Computed values

| compound | symmetry | case | theory | remark | result |
|---|---|---|---|---|---|
| Ca2ZrPd9 | P4/mmm | - | OFR2 | - | mean density of states in a window of roughly ±0.4 eV centred on E_F 0.674 states/eV per atom |
| V5GaAl2 | I4/mmm | (100) face, slab thickness = 5.5 Å | r²SCAN+SOC | - | mean density of states in a window of roughly ±0.2 eV centred on E_F 0.887 states/eV per atom |
| NbPdZn2 | - | (110) thin film, roughly 8 angstroms thick, using the ordered phase's crystallographic axes | DFT (PBEsol) | - | a-axis lattice constant 4.059 Å; b 7.110 Å; ⟨d_NN⟩ 2.623 Å; thickness between the outermost atoms 6.190 Å |
| BaZnO2 | Cmcm | neutral Ba vacancy defect (VBa), 32-atom simulation cell | r2SCAN meta-GGA | - | calculated largest spacing between adjacent energy levels near the Fermi level 2.765 eV; calculated energy gap between occupied and unoccupied states 0.000 eV |
| CaMg2PAs | P3m1 | neutral P antisite on the As site (PAs), 45-atom supercell, elemental reference states | DFT-LDA | doubtful: it includes the strain energy of another functional's geometry | formation energy E_f 0.1 eV |
| BaIrRhB2 | I-4m2 | - | MS-B86bl | doubtful: it includes the strain energy of another functional's geometry | E_f -0.5 eV/atom |
| CuO | P4_2/mmc | Mo substituting for Cu (MoCu), substitution level 1/16 | HSE06 hybrid DFT | - | largest on-site spin moment 1.840 Bohr magnetons |
| ordered Hg0.5Zn0.5Se | I-42d | (110) face, slab thickness = 6.3 Å | DFT-LDA | doubtful: it includes the strain energy of another functional's geometry | surface formation energy 0.4 J/m^2 |
| Mg2Zn3S2Te3 | Cm | neutral Te vacancy defect (VTe) (site 2 of 3), 30-atom supercell, elemental reference states | BEEF-vdW | doubtful: it includes the strain energy of another functional's geometry | formation energy E_f 2.0 eV |
| K2Hg2AsSb | P3m1 | neutral As antisite on the Sb site (AsSb), 24-atom supercell, elemental reference states | mBEEF | doubtful: it includes the strain energy of another functional's geometry | formation energy E_f -0.1 eV |
| In6AlGa3P10 | C2 | - | SevenNet-0 (machine-learned potential) | - | E_f -0.3 eV/atom |
| Mg2Rh2Si | P4/mbm | (100) surface, 6.1 Å film | PET-OMat-S (machine-learned potential) | - | surface formation energy 1.7 J/m^2 |
| CuSi2P3 | Cc | As substituting for P (AsP) (site 2 of 3), substitution level 1/18 | DFT (PBEsol) | doubtful: the cell isn't fully relaxed | ΔE_sub 0.4 eV |
| Sr4Au4BiSb | P4/m | - | r²SCAN+SOC | - | mean density of states in a window of roughly ±0.4 eV centred on E_F 0.480 states/eV per atom; E_mix (ref. Sr2Au2Bi and Sr2Au2Sb, both P4/mbm) 3.604 meV atom⁻¹ |
| TeSe2O6 | P2_1/c | - | r2SCAN meta-GGA | - | effective mass of electrons 0.37 m_e |
| SnSi6Ge7 | Cm | neutral Ge vacancy defect (VGe) (site 4 of 7), 42-atom simulation cell | HSE06 hybrid DFT | - | calculated energy gap between occupied and unoccupied states 0.000 eV |